First-principles data

compound  symmetry  method  K_0 [GPa]
sodium sulphite  P-3, trigonal  r2SCAN+U+rVV10  50
LaYTe3  Pnma, orthorhombic  r2SCAN  54